Calculated properties

HSE06 gives Si at an interstitial site in corundum (Al₂O₃) (in the q = +4 charge state) a smallest eigenvalue of the on-site force-constant matrix of Si of 33.0 eV/Å², a Si self-force constant in the principal direction of intermediate stiffness of 33.0 eV/Å² and an on-site IFC of Si (stiffest axis) of 51.0 eV/Å².

PBEsol gives Si on Ga's site in zinc-blende GaP (space group F-43m) (charge +1) an isotropic on-site force constant of Si of 13.5 eV/Å².

r²SCAN gives a Si dopant on a B site in cubic BAs (in the q = +1 charge state) an isotropic on-site force constant of Si of 20.0 eV/Å².